rhombohedral Bi₂Se₃ (R3̄m), (0001) facet, terminated by Se over Bi, from the bulk band edges / r2SCAN+rVV10 / EA: 5.1 eV
Al₂O₇Si₂ (C2/c) / r2SCAN with HSE06 band edges (remark: only lower bounds) / p-type doping limit above the VBM: 1.20 eV / n-type doping limit below the CBM: 1.59 eV
theta-Al₂O₃, Mg–Si complex (MgAl–SiAl) / r²SCAN / binding energy Eb (Mg_Al⁰ + Si_Al⁺¹ -> (Mg_Al–Si_Al)⁺¹, > 0 is attractive): -0.07 eV / binding energy Eb (Mg_Al⁻¹ + Si_Al⁺¹ -> (Mg_Al–Si_Al)⁰, > 0 is attractive): 0.63 eV / binding energy Eb (Mg_Al⁻¹ + Si_Al⁻¹ -> (Mg_Al–Si_Al)⁻², > 0 is attractive): -0.04 eV
Ac₂BiRb₃S₆ (C2/m), Bi on the Ac site (BiAc), at the chemical potential limit most favorable to the defect / r2SCAN+rVV10 with HSE06 band edges (remark: further charges may be stable) / defect formation energy of the 0 charge state for EF at the valence band edge: -0.01 eV / defect formation energy of the -1 charge state for EF at the valence band edge: 3.19 eV / defect formation energy of the -2 charge state for EF at the valence band edge: 6.21 eV / defect formation energy of the -3 charge state for EF at the valence band edge: 9.18 eV / defect formation energy of the -4 charge state for EF at the valence band edge: 11.90 eV